Computed values

ε-Fe2N-type W$_{2}$C was studied in r2SCAN, where its imaginary dielectric function ε$_{2}$ (interband only) at 3 eV equals 18 and its imaginary dielectric function ε$_{2}$ (interband only) at 5 eV equals 12. YbNaFr$_{2}$F$_{6}$ (Fm$\bar{3}$m, #225) was studied in r2SCAN, where its average volume per atom equals 18.8 Å^3/atom. The 99Ru Mössbauer effect in Ru$_{10}$Nb$_{3}$Zr$_{3}$B$_{4}$ (Amm2, #38) was studied in r2SCAN, where its mean IS (vs. metallic Ru) equals -0.12 mm/s. OsCa$_{2}$Na$_{3}$O$_{6}$ (C2/m, #12) was studied in r2SCAN, where its minimum Os–O interatomic distance equals 2.00 Å, its minimum Ca–O interatomic distance equals 2.31 Å and its minimum Na–O interatomic distance equals 2.34 Å. NaZnUN3 (P21/m) was studied in r2SCAN + spin-orbit coupling, where its spin splitting ΔE$_{VB}$ equals 0.00 meV, its valence-band linear Rashba/Dresselhaus spin-splitting coefficient equals 0.00 eV Å, its spin splitting of the conduction band equals 0.00 meV and its conduction-band spin-splitting coefficient α equals 0.00 eV Å. Within r2SCAN + spin-orbit coupling, SnC5ONH4SCl (P-1) is found to have a spin splitting ΔE$_{VB}$ of 0.00 meV, a valence-band linear Rashba/Dresselhaus spin-splitting coefficient of 0.00 eV Å, a spin splitting of the conduction band of 0.00 meV and a conduction-band spin-splitting coefficient α of 0.00 eV Å. Within r2SCAN+U, FeBi$_{2}$F$_{11}$ (Ibam, #72) is found to have a F 2p electron count per atom (filled states) of 5.6 and a centre of gravity of the occupied F 2p states with respect to the Fermi energy of -3.24 eV. Within r2SCAN, Ag$_{2}$NbHfGe$_{4}$ (P4mm, #99) is found to have a Ge 4s electron count per atom (filled states) of 1.4, a centre of gravity of the occupied Ge 4s states with respect to the Fermi energy of -8.95 eV, a Ge 4p electron count per atom (filled states) of 2.8 and a centre of gravity of the occupied Ge 4p states with respect to the Fermi energy of -3.53 eV. Within r2SCAN, Sc$_{8}$As$_{3}$NS$_{3}$ (R$\bar{3}$m, #166) is found to have a ρ × λ (worst axis) of 23.4 ×10⁻¹⁶ Ω m². Within r2SCAN, Sr8Pd3In4N5 (Immm) is found to have a Sr 4d projected DOS at the Fermi level (states/eV per Sr atom) of 0.16, a Pd 4d projected DOS at the Fermi level (states/eV per Pd atom) of 0.77, an In 5s projected DOS at the Fermi level (states/eV per In atom) of 0.039, an In 5p projected DOS at the Fermi level (states/eV per In atom) of 0.30 and a N 2p projected DOS at the Fermi level (states/eV per N atom) of 0.69. SnGaAu$_{4}$ (C2/m, #12) was studied in r2SCAN, where its reflectivity at 450 nm equals 68 %, its reflectivity at 550 nm equals 69 %, its reflectivity at 633 nm equals 69 % and its reflectivity at 650 nm equals 70 %. Within r2SCAN+rVV10, TbLaCs$_{2}$S$_{4}$ (P2/m, #10) is found to have a density-of-states mass of conduction electrons of 1.1 m₀, an effective density of states in the conduction band at 300 K of 2.8e+19 per cm³, an energy offset of the second conduction band from the first of 0.00 eV, an effective mass of a hole (m*$_{h}$) of 1.3 m₀, a valence band DOS mass of 1.9 m₀ and a hole effective density of states (Nv) at 300 K of 6.5e+19 per cm³. Within r2SCAN, Y2RuAuC (P4/mmm) is found to have a D(E$_{F}$) with spin-orbit interaction of 0.46 per eV per atom. Within r2SCAN, spinel MgIn2O4 (Fd-3m) is found to have a shear modulus G of 65.0 GPa, a Young's modulus (Y) of 170 GPa, a Poisson's ratio σ of 0.31, a mass per unit volume of 5.90 g cm⁻³, a B of 148 GPa and an A^U of 0.25. Ti2InS (R3m) was studied in r2SCAN, where its average volume per atom equals 17.7 Å^3/atom. Within HSE06, ScNaRb$_{2}$Cl$_{6}$ (Fm$\bar{3}$m, #225) is found to have a calculated minimum direct band gap of 5.54 eV and a calculated band gap with SOC of 5.52 eV. CaLa2Ni6 (P6/mmm) was studied in r2SCAN, where its d ln M/d ln V equals 1.11 and its B equals 87.2 GPa. Within r2SCAN+rVV10, C$_{5}$H$_{11}$F$_{3}$N$_{2}$ (P$\bar{1}$, #2) is found to have a C11 of 17.5 GPa, a C12 of 9.8 GPa, a C13 of 15.2 GPa, a C22 of 24.5 GPa, a C23 of 12.2 GPa and a C33 of 23.6 GPa. Within r2SCAN, Pd$_{3}$Sr (R$\bar{3}$m, #166) is found to have a CIELAB lightness L* of 80, an a* value of -1, a CIELAB b* of 5 and a CIELAB chroma C* of 6. Ga$_{8}$Cu$_{3}$Mg$_{3}$ (Immm, #71) was studied in r2SCAN, where its calculated band gap E$_{g}$ equals 0.00 eV. Rh2CrAl (P4/mmm) was studied in r2SCAN, where its Rh 4d electron count per atom (filled states) equals 8.4, its centre of gravity of the occupied Rh 4d states with respect to the Fermi energy equals -3.09 eV, its Cr 3d electron count per atom (filled states) equals 4.8, its centre of gravity of the occupied Cr 3d states with respect to the Fermi energy equals -2.11 eV, its Al 3p electron count per atom (filled states) equals 2.2 and its centre of gravity of the occupied Al 3p states with respect to the Fermi energy equals -3.99 eV. Within r2SCAN, KGaC$_{2}$O$_{6}$ (R$\bar{3}$, #148) is found to have an electron effective mass m* of 1.00 m₀. Within r2SCAN, Ce$_{6}$N$_{5}$ (C2/m, #12) is found to have an average volume per atom of 18.0 Å^3/atom. KU2Se6 (Immm) was studied in r2SCAN+rVV10, where its average Bader volume per K atom equals 21.0 Å3, its average Bader volume per U atom equals 19.8 Å3 and its average Bader volume per Se atom equals 30.1 Å3. Within r2SCAN+rVV10, C$_{15}$H$_{15}$NO$_{4}$S (P$\bar{1}$, #2) is found to have a N 2p electron count per atom (filled states) of 3.8, a mean energy of the filled nitrogen 2p states measured from the valence band edge of -5.65 eV, a S 3p electron count per atom (filled states) of 1.5 and a mean energy of the filled sulfur 3p states measured from the valence band edge of -7.62 eV. Within r2SCAN, Sc4RhPd3 (P4/mmm) is found to have a mean Bader charge on scandium atoms of 1.59 e, a mean Bader charge on rhodium atoms of -1.68 e and a mean Bader charge on palladium atoms of -1.56 e. Within HSE06, NbZnF$_{6}$ (P$\bar{1}$, #2) is found to have a calculated minimum direct band gap of 2.23 eV. spinel In$_{5}$CuS$_{8}$ was studied in r2SCAN, where its energy separation ΔE to the next valence band equals 0.00 eV. Within r2SCAN+rVV10, C$_{13}$H$_{13}$BrCuN$_{2}$O$_{2}$ (P$\bar{1}$, #2) is found to have an E$_{f}$ of -0.15 eV atom⁻¹. Within r2SCAN, AlCrGe (Fdd2, #43) is found to have an average volume per atom of 14.7 Å^3/atom. LuO(IO3) (Pca21) was studied in r2SCAN+rVV10, where its principal component of the electric field gradient at the lutetium site equals 19.1 ×10²¹ V/m², its EFG asymmetry parameter η at the Lu site equals 0.29, its absolute value of eQV_zz/h at the lutetium nucleus equals 1613 MHz, its frequency of the uppermost Lu NQR line equals 343 MHz, its principal component of the electric field gradient at the iodine site equals -58.0 ×10²¹ V/m² and its EFG asymmetry parameter η at the I site equals 0.17. Within r2SCAN+rVV10, TcCl$_{4}$ (Pbca, #61) is found to have an electron effective mass m* of 31.00 m₀.